Crystal & Case & Theory & Remark & Result \\
\hline
F–Na pair (neutral atoms, isolated) & pair energy minus the sum of the isolated-atom energies, lowest state found & scalar-relativistic LDA & not checked against measurements & pair interaction energy at an interatomic distance of 0.35 Å 715.3 eV; pair interaction energy at an interatomic distance of 0.4 Å 499.8 eV; pair interaction energy at an interatomic distance of 0.45 Å 355.7 eV; pair interaction energy at an interatomic distance of 0.5 Å 257.7 eV; pair interaction energy at an interatomic distance of 0.6 Å 142.9 eV; pair interaction energy at an interatomic distance of 0.7 Å 85.80 eV \\
HfCp(NMe2)3 adsorbed on Ru(0001), with a quarter layer of O in hcp hollows (2×2) & molecularly adsorbed at 0.99 per nm² & vdW-DF2 & - & shortest Hf(adsorbate)-O(surface) bond length 2.26 Å \\